compound & space group & method & remark & energy of mixing from Ta3Sn and Ta3In in the Pm-3n structure [meV/atom] \\
\hline
Ta6InSn & Pm-3 & HSE & doubtful: it includes the strain energy of another functional's geometry & 2.032 \\